Formula & System & Method & Surface energy σ [J/m2] \\
\hline
indium(III) antimonide & (110) facet, 7.0-Å-thick slab & MACE-MPA-0+D3(BJ) (machine-learned potential) & 0.58 \\